{"compound": "amorphous MoO3 with 4.1 OH per nm² (a model of molybdenum's native oxide), carrying the product of O-H* + MoO2(acac)2 → O-MoO2(acac)* + Hacac", "system": "reaction MoO2(acac)* + H2 → (MoO2(acac)·H2)* (with its H-H bond parted), 1.46 nm² slab cell, gas phase at 10 Pa", "method": "transition-state theory on r2SCAN+rVV10", "remark": "not checked against measurements; from a constrained structure, not a true saddle; one patch of a glass that a learned potential made; the precursor's own reaction is doubtful; with estimated vibrations", "Arrhenius activation energy at 250 °C, relative to the adsorbed state [eV]": 1.83, "log10 of the frequency factor for reaction of the adsorbed molecule in s⁻¹ at 250 °C": 11.3, "log10(k/s⁻¹) from the adsorbed state at 250 °C": -6.3, "log10 of the reverse rate constant in s⁻¹ at 250 °C": -6.4, "lg of the reactive collision probability at the surface at 250 °C": -18.7}
{"compound": "amorphous SiO2 with 4.1 OH/nm²", "system": "reaction O-H* + Ir(MeCp)(chd) → O-Ir(chd)* + MeCpH (Ir(MeCp)(chd) = (1,3-cyclohexadiene)(methylcyclopentadienyl)iridium) at a full inhibitor layer of (dimethylamino)trimethylsilane (bound by SiMe3(NMe2) + H* → SiC3H9* + C2H7N; 2.8 per nm²), less one molecule per cell,, 1.45 nm² slab cell, gas phase at 10 Pa", "method": "transition-state theory on rev-vdW-DF2//r2SCAN+rVV10", "remark": "not checked against measurements; one patch of a glass that a learned potential made; the slab has a lower form; with estimated vibrations", "Arrhenius activation energy at 250 °C, relative to the adsorbed state [eV]": 1.84, "log10(k/s⁻¹) from the adsorbed state at 250 °C": -4.2, "log10 of the reverse rate constant in s⁻¹ at 250 °C": 8.3, "lg of the reactive collision probability at the surface at 250 °C": -17.6}
{"compound": "wurtzite CoO(0001) with 5.7 bridging OH per nm² (a model of cobalt's native oxide)", "system": "reaction C4H9O3P* + H* + H2O → BuPO3H2 + OH* at a full inhibitor layer of butylphosphonic acid (bound by BuPO3H2 → PC4H10O3* + H*; 2.8 per nm²), 1.40 nm² cell, gas at 10 Pa", "method": "transition-state theory on HSE06-D3(BJ)//r2SCAN+rVV10", "remark": "r2SCAN+rVV10 missed its lab check on layers' densities and losses; a higher saddle may lie on the way; an unconfirmed saddle; includes a rearrangement of the surface; with estimated vibrations", "Arrhenius activation energy at 250 °C, relative to the adsorbed state [eV]": 1.27, "log10(k/s⁻¹) from the adsorbed state at 250 °C": 3.1}
{"compound": "amorphous HfO2 with 6.7 OH/nm²", "system": "reaction O-H* + HfCl4 → O-HfCl3* + HCl at a full inhibitor layer of butyl(dimethylamino)dimethylsilane (bound by SiMe2(nBu)(NMe2) + H* → SiC6H15* + C2H7N; 2.5 per nm²), less one molecule per cell,, 1.19 nm² slab cell, gas phase at 10 Pa", "method": "transition-state theory on optB88-vdW//r2SCAN+rVV10", "remark": "not checked against measurements; one patch of a glass that a learned potential made; with estimated vibrations", "Arrhenius activation energy at 250 °C, relative to the adsorbed state [eV]": 0.98, "log10(k/s⁻¹) from the adsorbed state at 250 °C": 3.6, "log10 of the reverse rate constant in s⁻¹ at 250 °C": 10.8, "lg of the reactive collision probability at the surface at 250 °C": 0.0}
{"compound": "amorphous Si3N4 with 4.3 NH2 and 4.3 NH per nm², carrying the product of N-H* + Ru(EtCp)(NC4H4) → N-Ru(EtCp)* + pyrrole", "system": "reaction Ru(EtCp)* + H2 → RuH(EtCp)* + H* (with that H on an atom that held the fragment), 1.16 nm² slab cell, gas phase at 10 Pa", "method": "transition-state theory on HSE06-D3(BJ)//r2SCAN+rVV10", "remark": "not checked against measurements; a higher saddle may lie on the way; a lower path may exist; its edge-sharing tetrahedra may be unusually reactive; one patch of a glass that a learned potential made; the precursor's own reaction is doubtful; the slab has a lower form", "Arrhenius activation energy at 250 °C, relative to the adsorbed state [eV]": 0.89, "log10(k/s⁻¹) from the adsorbed state at 250 °C": 1.8, "log10 of the reverse rate constant in s⁻¹ at 250 °C": 3.5, "log10 of the forward turnover frequency in s⁻¹ at 250 °C, neglecting the reverse reaction": -5.5}
{"compound": "Cu2O(100) with 5.6 bridging OH per 100 Å² (model for the native oxide on copper)", "system": "reaction O-H* + MoO2(acac)2 → O-MoO2(acac)* + Hacac (MoO2(acac)2 = bis(acetylacetonato)dioxomolybdenum), 1.43 nm² slab cell, gas phase at 10 Pa", "method": "transition-state theory on HSE06-D3(BJ)//r2SCAN+rVV10", "remark": "r2SCAN+rVV10 missed its lab check on sticking probabilities; a lower path may exist; crowded by its periodic images; its electronic state is in doubt; the saddle covers only part of the step", "Arrhenius activation energy at 250 °C, relative to the adsorbed state [eV]": 0.30, "log10(k/s⁻¹) from the adsorbed state at 250 °C": 10.0}
{"compound": "bare Cu(111) slab", "system": "reaction [CHO2]* + Ru(tmm)(CO)3 → [CHO2]Ru(tmm)(CO)2* + CO (Ru(tmm)(CO)3 = tricarbonyl(trimethylenemethane)ruthenium) at a full inhibitor layer of HCOOH (bound by HCOOH → CHO2* + ½ H2; 6.7 per nm²), 1.48 nm² slab cell, gas phase at 10 Pa", "method": "transition-state theory on rev-vdW-DF2//r2SCAN+rVV10", "remark": "not checked against measurements; an unconfirmed saddle; with estimated vibrations", "Arrhenius activation energy at 250 °C, relative to the adsorbed state [eV]": 1.68, "log10(k/s⁻¹) from the adsorbed state at 250 °C": -3.6, "log10 of the reverse rate constant in s⁻¹ at 250 °C": 7.0, "lg of the reactive collision probability at the surface at 250 °C": -18.1}
{"compound": "amorphous WO3 with an OH density of 4.1 nm⁻², as a model of native W oxide", "system": "reaction O-H* + MoCl5 → O-MoCl4* + HCl at a full inhibitor layer of trimethoxy(propyl)silane (bound by Si(nPr)(OMe)3 + H* → SiC5H13O2* + CH4O; 2.0 per nm²), less one molecule per cell,, 1.46 nm² slab cell, gas phase at 10 Pa", "method": "transition-state theory on r2SCAN+rVV10", "remark": "not checked against measurements; from a constrained structure, not a true saddle; one patch of a glass that a learned potential made; with estimated vibrations", "Arrhenius activation energy at 400 °C, relative to the adsorbed state [eV]": 1.00, "log10 of the frequency factor for reaction of the adsorbed molecule in s⁻¹ at 400 °C": 13.2, "log10(k/s⁻¹) from the adsorbed state at 400 °C": 5.7, "lg of the reactive collision probability at the surface at 400 °C": -5.2}
{"compound": "bare TiN(100) slab", "system": "reaction C2H5S* + H2 → EtSH + H* at a full inhibitor layer of ethanethiol (bound by EtSH → C2H5S* + ½ H2; 5.0 per nm²), 1.78 nm² slab cell, gas phase at 10 Pa", "method": "transition-state theory on rev-vdW-DF2//r2SCAN+rVV10", "remark": "r2SCAN+rVV10 missed its lab check on layers' densities and losses; from a constrained structure, not a true saddle; with estimated vibrations", "Arrhenius activation energy at 250 °C, relative to the adsorbed state [eV]": 0.88, "log10(k/s⁻¹) from the adsorbed state at 250 °C": 5.5, "lg of the reactive collision probability at the surface at 250 °C": -13.2}
{"compound": "Mo(110) with a (2×1) overlayer of 0.5 ML O in threefold hollow sites", "system": "reaction [C4H9S]* + MoO2Cl2 → Cl* + [C4H9S]MoO2Cl at a full inhibitor layer of butanethiol (bound by BuSH → C4H9S* + ½ H2; 5.0 per nm²), less one molecule per cell,, 1.82 nm² slab cell, gas phase at 10 Pa", "method": "transition-state theory on r2SCAN+rVV10", "remark": "not checked against measurements; from a constrained structure, not a true saddle; the products lie above the transition state; the reference layer relaxed to a lower form; the top may be a constrained point on the way into the layer; with estimated vibrations", "Arrhenius activation energy at 400 °C, relative to the adsorbed state [eV]": 0.26, "log10 of the frequency factor for reaction of the adsorbed molecule in s⁻¹ at 400 °C": 11.8, "log10(k/s⁻¹) from the adsorbed state at 400 °C": 9.8, "log10 of the reverse rate constant in s⁻¹ at 400 °C": 9.5, "lg of the reactive collision probability at the surface at 400 °C": -5.1}
{"compound": "2×1 reconstruction of Si(100) with one NH2 and one H coadsorbed on each dimer and NH2 at the same end of every dimer in a row", "system": "reaction [C4H9S]* + Hf(NMe2)4 → NMe2* + [C4H9S]Hf(NMe2)3 (Hf(NMe2)4 = tetrakis(dimethylamido)hafnium) at a full inhibitor layer of butanethiol (bound by BuSH + NH2* → C4H9S* + NH3; 3.4 per nm²), 1.18 nm² slab cell, gas phase at 10 Pa", "method": "transition-state theory on ωB97M-V//r2SCAN+rVV10", "remark": "not checked against measurements; with estimated vibrations", "Arrhenius activation energy at 250 °C, relative to the adsorbed state [eV]": 2.06, "log10(k/s⁻¹) from the adsorbed state at 250 °C": -10.0, "log10 of the reverse rate constant in s⁻¹ at 250 °C": -10.1, "base-10 logarithm of the product desorption rate constant in s⁻¹ at 250 °C": 12.0, "lg of the reactive collision probability at the surface at 250 °C": -23.0}
{"compound": "amorphous Al2O3 with 7.2 F per nm²", "system": "reaction [C6H6N]H* + Ru(EtCp)2 → [C6H6N]Ru(EtCp)* + EtCpH (Ru(EtCp)2 = bis(ethylcyclopentadienyl)ruthenium) at a full inhibitor layer of aniline (bound by aniline → aniline*; 0.9 per nm²), 1.11 nm² cell, gas at 10 Pa", "method": "transition-state theory on optB88-vdW//r2SCAN+rVV10", "remark": "not checked against measurements; an unconfirmed saddle; one patch of a glass that a learned potential made; the slab has a lower form; with estimated vibrations", "Arrhenius activation energy at 250 °C, relative to the adsorbed state [eV]": 1.94, "log10(k/s⁻¹) from the adsorbed state at 250 °C": -5.2, "log10 of the reverse rate constant in s⁻¹ at 250 °C": 7.6, "lg of the reactive collision probability at the surface at 250 °C": -14.3}
{"compound": "bare Ru(0001) slab", "system": "reaction Ru(tmm)(CO)3 → Ru(tmm)(CO)2* + CO* (Ru(tmm)(CO)3 = tricarbonyl(trimethylenemethane)ruthenium) at a full inhibitor layer of benzenethiol (bound by PhSH → C6H5S* + ½ H2; 1.9 per nm²), 1.57 nm² slab cell, gas phase at 10 Pa", "method": "transition-state theory on r2SCAN+rVV10", "remark": "not checked against measurements; from a constrained structure, not a true saddle; the inhibitors move aside, over an unknown barrier; the top may be a constrained point on the way into the layer; with estimated vibrations", "Arrhenius activation energy at 250 °C, relative to the adsorbed state [eV]": 0.61, "log10 of the frequency factor for reaction of the adsorbed molecule in s⁻¹ at 250 °C": 12.8, "log10(k/s⁻¹) from the adsorbed state at 250 °C": 7.0, "log10 of the reverse rate constant in s⁻¹ at 250 °C": 4.0, "log10 of the forward turnover frequency in s⁻¹ at 250 °C, neglecting the reverse reaction": -1.4}
{"compound": "bare W(110) slab", "system": "reaction [C7H5O2]* + MoCl5 → Cl* + [C7H5O2]MoCl4* at a full inhibitor layer of benzoic acid (bound by PhCOOH → C7H5O2* + ½ H2; 2.0 per nm²), 1.48 nm² slab cell, gas phase at 10 Pa", "method": "transition-state theory on r2SCAN+rVV10", "remark": "not checked against measurements; from a constrained structure, not a true saddle; with estimated vibrations", "Arrhenius activation energy at 400 °C, relative to the adsorbed state [eV]": 0.74, "log10 of the frequency factor for reaction of the adsorbed molecule in s⁻¹ at 400 °C": 13.2, "log10(k/s⁻¹) from the adsorbed state at 400 °C": 7.6, "log10 of the reverse rate constant in s⁻¹ at 400 °C": 8.3, "log10 of the forward turnover frequency in s⁻¹ at 400 °C, neglecting the reverse reaction": 4.1}
{"compound": "bare Pt(111) slab", "system": "reaction Hf(NMe2)4 → C8H23HfN4* + H* (by C-H scission; Hf(NMe2)4 = tetrakis(dimethylamido)hafnium) at a full inhibitor layer of butanal (bound by butanal → C4H7O* + ½ H2; 5.4 per nm²), less one molecule per cell,, 1.67 nm² slab cell, gas phase at 10 Pa", "method": "transition-state theory on optB88-vdW//r2SCAN+rVV10", "remark": "not checked against measurements; the reference layer relaxed to a lower form; with estimated vibrations", "Arrhenius activation energy at 250 °C, relative to the adsorbed state [eV]": 0.87, "log10(k/s⁻¹) from the adsorbed state at 250 °C": 0.8, "lg of the reactive collision probability at the surface at 250 °C": -10.4}
{"compound": "pristine C54-TiSi2(001)", "system": "reaction C6H6N* + H2O → aniline + OH* at a full inhibitor layer of aniline (bound by aniline → C6H6N* + H*; 4.5 per nm²), 1.57 nm² slab cell, gas phase at 10 Pa", "method": "transition-state theory on optB88-vdW//r2SCAN+rVV10", "remark": "r2SCAN+rVV10 missed its lab check on layers' densities and losses; a higher saddle may lie on the way; a lower path may exist; the saddle may be that of another motion; the slab has a lower form", "Arrhenius activation energy at 250 °C, relative to the adsorbed state [eV]": 0.86, "log10(k/s⁻¹) from the adsorbed state at 250 °C": 4.3, "log10 of the reverse rate constant in s⁻¹ at 250 °C": 5.8, "lg of the reactive collision probability at the surface at 250 °C": -8.1}
{"compound": "bare NiAl(110) slab", "system": "reaction MoO2Cl2 → MoOCl2* + O* at a full inhibitor layer of aniline (bound by aniline → C6H6N* + ½ H2; 4.3 per nm²), 0.92 nm² slab cell, gas phase at 10 Pa", "method": "transition-state theory on r2SCAN+rVV10", "remark": "not checked against measurements; from a constrained structure, not a true saddle; the inhibitors move aside, over an unknown barrier; the top may be a constrained point on the way into the layer; with estimated vibrations", "Arrhenius activation energy at 400 °C, relative to the adsorbed state [eV]": 1.12, "log10 of the frequency factor for reaction of the adsorbed molecule in s⁻¹ at 400 °C": 12.2, "log10(k/s⁻¹) from the adsorbed state at 400 °C": 3.8, "log10 of the reverse rate constant in s⁻¹ at 400 °C": -4.4, "lg of the reactive collision probability at the surface at 400 °C": -10.9}
{"compound": "amorphous Ta2O5 with 4.7 OH per nm², carrying the product of O-H* + Mo(PhEt)2 → O-Mo(PhEt)(PhEt·H)*", "system": "reaction Mo(PhEt)(PhEt·H)* + H2 → MoH(PhEt)* + PhEt·H2, 1.27 nm² cell, gas at 10 Pa", "method": "transition-state theory on r2SCAN+rVV10", "remark": "not checked against measurements; a lower path may exist; a structure isn't fully relaxed; includes a rearrangement of the surface; one patch of a glass that a learned potential made; the precursor's own reaction is doubtful; the reference surface isn't in its lowest form; the saddle may be that of another motion; the slab has a lower form; the surface rearranged as it relaxed", "Arrhenius activation energy at 250 °C, relative to the adsorbed state [eV]": 1.04, "log10 of the frequency factor for reaction of the adsorbed molecule in s⁻¹ at 250 °C": 13.3, "log10(k/s⁻¹) from the adsorbed state at 250 °C": 3.3}
{"compound": "clean (111) face of CoSi2 exposing a Si-Co-Si triple layer", "system": "reaction Mo(CO)6 → Mo(CO)5* + CO*, 1.10 nm² slab cell, gas phase at 10 Pa", "method": "transition-state theory on r2SCAN+rVV10", "remark": "this method missed its lab check on sticking probabilities; a higher saddle may lie on the way; a lower, reacted state exists; includes a rearrangement of the surface; other bonds change too; the adsorbed molecule has a nearly broken bond", "Arrhenius activation energy at 250 °C, relative to the adsorbed state [eV]": 0.19, "log10 of the frequency factor for reaction of the adsorbed molecule in s⁻¹ at 250 °C": 12.8, "log10(k/s⁻¹) from the adsorbed state at 250 °C": 11.0, "log10 of the forward turnover frequency in s⁻¹ at 250 °C, neglecting the reverse reaction": 3.5}